Computed values

We ran r2SCAN with HSE06 band edges on Cr on the Mg site (CrMg) in Li4Ca2MgSi2N6 (C2/m, no. 12) (remark: further charges may be stable) and found that its emission FWHM at 300 K for electron capture in charge state +1 is 0.67 eV. When interstitial Cd in CdZnTe2 (I-42d) (in the growth that favours it most) is calculated with r2SCAN+rVV10 with HSE06 band edges (remark: further charges may be stable), the formation energy with the Fermi level at midgap is 1.78 eV. When the Ba5V5O14 (01-11) surface (P-3m1, no. 164) (Ba termination above O, from the bulk band edges) is calculated with HSE06 hybrid DFT, the ionisation energy is 2.38 eV. We ran r2SCAN+rVV10 with HSE06 band edges on Al on the Mg site (AlMg) in α-magnesium bismuthide (site 2d at 1/3 2/3 0.37) and found that its (+/0) CTL above the VBM is 0.24 eV and its (+/0) CTL below the CBM is 0.00 eV. When SrRuB (P4/nmm) is calculated with r2SCAN+rVV10, the calculated monolayer energy gap is 0.00 eV. We ran HSE06 hybrid DFT on a vacancy of O next to interstitial H in cubic Sc2O3 (Ia-3) (remark: the atom fills the vacancy) and found that its μ_spin(q = +1) is 0 μ_B and its μ_spin(q = 0) is 1 μ_B. We ran r2SCAN meta-GGA on the CaPdSn (100) surface (Pnma, no. 62) (Ca termination above Sn) and found that its surface relaxation Δz of the outer Ca atoms (relative to the slab center, outward positive) is -0.26 Å. We ran r2SCAN+rVV10 with HSE06 band edges on Al on the Sn site (AlSn) in 1T-tin diselenide (in the growth that favours it most) and found that its formation energy at the VBM for charge state +1 is 0.52 eV, its formation energy at the VBM for charge state 0 is 0.90 eV and its formation energy at the VBM for charge state -1 is 1.28 eV. When the TbFe2Si2 (103) surface (I4/mmm, no. 139) (Fe termination above Si) is calculated with r2SCAN meta-GGA, the isotropic surface stress f (tensile positive) is 0.5 N/m. When the C2H3KS3 (001) surface (P21/c, no. 14) (S termination above H) is calculated with r2SCAN+rVV10, the surface relaxation Δz of the outer S atoms (relative to the slab center, outward positive) is -0.26 Å. We ran r2SCAN with HSE06 band edges on F on the Se site (FSe) in Ag2Al2SeS3 (C2, no. 5) and found that its (+/-) CTL above the VBM is 2.16 eV and its (+/-) CTL below the CBM is 0.75 eV. When the Ag2CuPS4 (001) surface (I-4, no. 82) (Cu (out of AgCu) termination above 2 S, from the bulk band edges) is calculated with r2SCAN meta-GGA, the electron affinity (EA) is 3.83 eV. When a Si–vacancy defect pair (SiAl–VN) in aluminum nitride is calculated with HSE06 hybrid DFT (remark: Si_Al–v_N(+4) may not be converged; shallow levels aren't counted), the most positive stable net charge is 4 e. When dilute B on the Se site (BSe) in orthorhombic copper germanium selenide is calculated with r2SCAN meta-GGA (remark: with a chemical potential of -0.48 eV for the replaced atom), the ΔH_sol (elemental solute reference) is 1.90 eV. When F on S's site in Ag2ZnIn2S5 (Cm) (site 2a at 0.71 0 0.47) is calculated with HSE06 hybrid DFT (remark: further charges may be stable), the (+/-) CTL above the VBM is 1.12 eV and the (+/-) CTL below the CBM is 0.12 eV. When the Ba2TaO3N (011) surface (Cmcm, no. 63) (Ba2TaO3N termination above Ba2TaO3N) is calculated with r2SCAN meta-GGA, the surface relaxation Δz of the outer Ta atoms (relative to the slab center, outward positive) is -0.19 Å, the surface relaxation Δz of the outer Ba atoms (relative to the slab center, outward positive) is -0.05 Å and the surface relaxation Δz of the outer N atoms (relative to the slab center, outward positive) is 0.06 Å. We ran r2SCAN+rVV10 on Ag2SbF8 (C2/m) and found that its V/N is 14.2 Å^3/atom. We ran HSE06 hybrid DFT on a random solid solution of Cu0.35Ag0.65InTe2 (I-42d, no. 122) and found that its bandgap calculated with spin–orbit coupling (SOC) is 0.81 eV and its calculated E_g bowing factor is 0.05 eV. When a neutral Sr vacancy (VSr) in SrCu2O3 (Cmmm, no. 65) (Sr-rich) is calculated with r2SCAN meta-GGA, the formation energy without structural relaxation is 8.40 eV and the net magnetic moment change Δμ is 2 μ_B. We ran HSE06 hybrid DFT on a Ca vacancy (VCa) in Ca2LaNbO6 (Pc, no. 7) (site 2a at 0.23 0.25 0.75) (remark: further charges may be stable) and found that its (4+/2+) CTL above the VBM is 0.99 eV, its (4+/2+) CTL below the CBM is 4.11 eV, its (2+/2-) CTL above the VBM is 1.33 eV and its (2+/2-) CTL below the CBM is 3.77 eV. We ran HSE06 hybrid DFT on the chiolite Na5Al3F14 (100) surface (a half-occupied layer of F termination above 2 Na, from the bulk band edges) and found that its electron affinity (EA) is -0.26 eV. We ran r2SCAN meta-GGA on the (11-20) surface of PKU-5 (Al4B6O15) (ending in O over B, from the bulk band edges) and found that its ionisation energy is 8.46 eV. We ran HSE06 hybrid DFT on the AgNi(CO3)2 (11-1) surface (C2/c, no. 15) (O termination above O and Ag, from the bulk band edges) and found that its ionisation energy is 7.93 eV. We ran r2SCAN meta-GGA on the skutterudite iridium triarsenide (310) surface (As termination above 2 Ir, from the bulk band edges) and found that its ionisation energy is 4.38 eV.